{"compound": "ordered KMgSb0.5As0.5", "space_group": "Imma, no. 74", "method": "HSE", "remark": "doubtful: it includes the strain energy of another functional's geometry", "alloy formation enthalpy from the P4/nmm parent compounds KMgAs and KMgSb [meV per atom]": 8.024}